At the r²SCAN level, strontium chlorapatite (Sr$_{5}$(PO$_{4}$)$_{3}$Cl) (T = 300 K) shows a heat-capacity-weighted phonon–phonon linewidth in per cent of frequency of 4.3.

According to HSE06+SOC, holes in Ba3Bi2MgO9 [P-3m1] has a highest power factor normalised by the relaxation time at 300 K of 28 ×10¹⁰ W/(m K² s), a highest power factor normalised by the relaxation time at 600 K of 48 ×10¹⁰ W/(m K² s) and a highest power factor normalised by the relaxation time at 900 K of 57 ×10¹⁰ W/(m K² s).